First-principles data

crystal; system; functional; remark; binding energy (positive if bound) relative to 2 free H atoms (charge +2 before and after) [eV]; binding energy (positive if bound) relative to 2 free H atoms (Fermi level at mid-gap of monoclinic HfO2) [eV]
V_O + 2 H near the m-HfO2(001)/a-SiO2 interface; m-HfO2 side of interface 1, defect-interface separation 1.5 Å; HSE06; "one site in one model; a lower state of another sort isn't counted; not checked against measurements"; 6.12; 6.12